Calculated properties

LaNiO2 (P4/mmm) (-2.4% biaxial strain in the (001) plane) was studied in PET-OMat-S (machine-learned potential), where its mean atomic volume equals 13.0 Å3/atom. Within r2SCAN, CsRbV2As4 (F-43m) is found to have a mean atomic volume of 36.0 Å3/atom.